According to DD-PBE0, amorphous InGaZnO4 containing an O_i defect (peroxide site, bond lengths at q = 0: O(1)–Ga 1.94 Å, O(1)–In 2.21 Å, O(2)–In 2.10 Å, O(2)–Zn 2.17 Å) (remark: a learned potential made the glass; not checked against measurements, and a related check on crystals missed; one site in one model) has a transition level below conduction band (0/-2) of 1.66 eV and a transition level above valence band (0/-2) of 1.67 eV.